Relaxed structures from a DFT study of an O vacancy near the interface of amorphous HfO2 on amorphous SiO2 (model 2)

They can include metastable forms and reference structures, such as a clean host or a free molecule. Learned potentials proposed many of the starting structures, and made any amorphous part.

A reaction's end (Hf40O149Si35), relaxed in HSE06:
224
Lattice="11 0 0 0 11 0 0 0 24.807" pbc="T T T"
O 3.139 1.677 -0.002
Hf 7.742 1.783 0.295
O 4.973 9.398 0.445
O 2.445 9.905 0.447
O 7.249 8.046 0.479
Hf 1.424 0.741 0.671
O 0.771 7.681 0.681
O 8.745 3.339 1.027
Hf 6.656 4.505 1.113
O 5.346 6.169 1.181
Hf 8.623 9.287 1.267
O 4.547 3.847 1.427
Hf 10.556 4.209 1.461
Hf 4.539 1.87 1.603
O 0.311 2.22 1.631
Hf 3.384 5.553 1.622
O 8.23 0.234 1.708
Hf 5.415 8.045 1.839
O 3.389 7.765 1.949
O 6.538 2.309 1.96
O 1.571 4.504 2.144
Hf 1.567 8.708 2.138
O 0.673 10.668 2.224
O 9.9 8.534 2.473
O 2.77 1.252 2.572
O 7.385 5.222 2.721
O 6.832 9.236 2.843
O 5.14 0.358 2.911
O 10.266 5.501 2.97
Hf 7.091 0.371 3.37
Hf 0.673 1.396 3.531
O 1.158 7.266 3.565
O 3.265 5.683 3.654
O 5.423 7.217 3.929
Hf 1.264 5.184 4.002
Hf 10.118 7.323 4.005
O 2.306 9.661 4.148
Hf 3.63 0.218 4.303
O 0.008 3.2 4.348
Hf 7.192 5.536 4.601
O 7.546 1.795 4.693
O 10.212 0.767 4.778
O 8.243 7.31 4.756
O 7.904 10.15 4.914
O 2.003 1.351 5.024
O 5.502 4.454 5.04
Hf 6.488 8.612 5.023
O 4.472 1.908 5.089
O 10.726 8.902 5.245
O 4.989 10.009 5.248
Hf 4.253 6.031 5.396
O 8.08 4.057 5.478
O 10.962 5.982 5.462
O 2.443 4.547 5.613
Hf 9.449 2.594 5.657
Hf 1.659 8.984 5.936
Hf 6.185 2.696 5.991
Hf 9.483 10.369 6.141
Hf 2.92 2.757 6.219
O 6.284 6.718 6.161
O 3.032 7.499 6.181
O 2.835 10.436 6.834
O 6.065 0.931 7.064
O 8.914 1.098 7.086
O 6.38 8.983 7.064
O 10.028 3.785 7.217
O 4.536 3.139 7.294
Hf 0.03 5.563 7.361
O 0.332 10.168 7.423
Hf 4.875 10.273 7.5
O 4.376 5.693 7.624
O 8.989 8.915 7.558
O 1.795 2.193 7.739
O 0.965 7.539 7.712
O 7.105 3.309 7.826
Hf 7.474 7.406 7.829
O 9.304 6.366 8.002
O 1.805 5.027 8.187
Hf 2.951 6.847 8.285
Hf 1.697 0.244 8.6
Hf 7.301 1.29 8.746
O 3.922 8.631 8.723
Hf 10.567 8.644 8.795
Hf 5.312 4.173 8.854
Hf 8.691 4.364 8.947
O 6.963 5.601 8.861
O 3.581 0.639 9.056
O 5.972 10.693 9.167
Hf 1.478 3.443 9.461
O 10.697 4.64 9.492
O 8.841 2.464 9.636
O 7.222 8.135 9.602
O 0.557 1.565 9.757
O 5.895 2.382 9.854
O 3.492 3.511 9.946
O 1.633 9.514 9.893
O 10.258 10.048 10.221
O 8.096 0.139 10.267
O 2.881 6.707 10.335
O 10.693 7.45 10.425
O 5.172 5.372 10.532
Hf 9.847 1.022 10.806
Hf 4.41 1.305 10.765
O 8.635 5.463 10.806
Hf 3.393 8.667 10.762
Hf 6.419 9.712 10.836
Hf 6.777 6.556 10.99
O 1.464 4.479 11.239
O 5.247 8.01 11.203
O 4.37 10.34 11.176
Hf 10.607 5.426 11.409
Hf 3.455 4.976 11.602
O 2.755 1.682 11.837
Hf 0.217 9.002 11.764
O 9.957 3.374 11.927
O 7.628 8.413 12.034
O 6.244 0.477 12.088
O 0.429 0.357 12.186
O 2.129 8.986 12.61
O 8.744 1.288 12.708
O 4.762 3.878 12.728
O 0.359 7.012 12.722
O 6.518 5.883 12.833
Si 1.657 1.163 12.906
O 7.423 3.462 12.962
Si 8.91 2.917 13.054
O 9.841 9.302 13.1
Si 7.41 0.365 13.191
O 2.754 5.948 13.239
Si 8.26 9.138 13.33
Si 6.148 4.418 13.365
O 0.332 4.881 13.736
O 1.115 2.379 13.831
Si 1.296 6.223 13.819
O 2.409 0.184 13.964
Si 2.327 9.601 14.136
O 9.635 3.078 14.499
O 6.918 1.046 14.567
Si 0.211 3.476 14.557
O 7.936 8.259 14.64
O 3.685 8.963 14.694
O 6.118 4.398 14.986
O 1.098 9.285 15.16
O 1.298 6.779 15.346
O 8.302 5.803 15.654
O 5.892 9.923 15.72
Si 6.085 0.509 15.831
Si 8.477 7.412 15.893
O 4.613 1.176 15.954
O 0.697 3.822 16.048
Si 4.61 8.98 16.003
O 10.011 7.815 16.084
Si 0.595 8.046 16.098
Si 7.143 4.769 16.166
O 5.133 7.501 16.305
O 7.721 3.415 16.831
O 2.654 2.483 17.037
O 6.921 0.916 17.148
O 7.591 7.77 17.21
Si 4.097 1.869 17.334
O 3.785 9.515 17.277
Si 1.356 3.339 17.431
O 6.336 5.479 17.371
Si 6.148 7.059 17.488
O 0.947 8.27 17.666
Si 6.855 2.42 17.761
O 5.286 2.873 17.789
O 0.18 2.545 18.232
O 1.886 4.499 18.446
O 3.94 0.801 18.534
Si 3.605 10.245 18.706
O 5.519 7.416 18.896
Si 0.841 9.061 19.093
O 7.462 2.349 19.226
O 10.555 10.04 19.236
O 2.098 10.051 19.188
O 9.624 4.306 19.541
Si 10.603 3.003 19.68
O 4.577 9.647 19.836
Si 2.058 4.393 20.067
O 8.178 10.905 20.133
Si 5.205 8.229 20.237
Si 8.162 1.492 20.382
O 9.745 1.868 20.412
O 0.825 8.086 20.381
O 3.512 3.852 20.512
O 7.866 6.204 20.485
O 9.055 8.465 20.507
Si 9.489 10 20.454
O 0.901 3.369 20.583
Si 9.077 5.173 20.799
O 1.847 5.812 20.75
O 6.553 8.486 21.057
O 4.246 7.33 21.159
Si 7.908 7.647 21.239
O 10.3 6.065 21.295
Si 0.722 6.795 21.346
O 5.951 4.112 21.597
O 7.363 1.895 21.722
Si 4.372 3.948 21.876
O 10.072 10.4 21.902
O 8.554 4.193 21.974
Si 7.199 3.394 22.334
O 4.213 2.476 22.598
O 3.926 5.279 22.706
Si 4.301 6.883 22.715
O 8.217 7.507 22.823
O 0.961 7.077 22.908
O 3.901 10.745 23.2
O 5.781 6.957 23.326
O 3.491 8.082 23.486
Si 9.997 10.837 23.452
Si 4.248 1.263 23.651
O 8.848 0.929 23.756
O 0.409 0.497 23.862
O 6.907 3.253 23.92
Si 7.236 7.005 24.005
Si 3.706 9.486 24.276
Si 0.995 6.484 24.429
O 9.635 9.614 24.46
O 7.662 5.619 24.629
O 5.541 1.214 24.663
O 10.907 5.296 24.697
O 2.447 5.854 24.75
